Calculated properties

ordered Al$_{0.625}$Ga$_{0.375}$Te$_{0.5}$Se$_{0.5}$, sheet, biaxially strained in plane by -1.6% | HSE06@PBE (remark: doubtful) | ionisation energy 5.21 eV
Bi2Te3, sheet | r²SCAN | ionisation energy 5.68 eV
InS, sheet, in the InSe lattice | HSE06@PBE | ionisation energy 6.62 eV
Al$_5$InTe$_3$Se$_3$, sheet, biaxially strained in plane by +4% | r²SCAN (remark: doubtful) | ionisation energy 5.44 eV